## (001) ZnSb<sub>2</sub> surface in P2<sub>1</sub>/c, monoclinic, film thickness 8.6 Å
HSE results
mean nearest-neighbor separation: 2.624 Å
height difference between the highest and lowest nuclei in the film: 7.545 Å
minimum nearest-neighbour distance: 2.571 Å

## (010) Rh<sub>6</sub>CuAl<sub>5</sub> surface in Cmmm, orthorhombic, film thickness 6.3 Å
r²SCAN results
mean nearest-neighbor separation: 2.532 Å
height difference between the highest and lowest nuclei in the film: 4.295 Å
minimum nearest-neighbour distance: 2.517 Å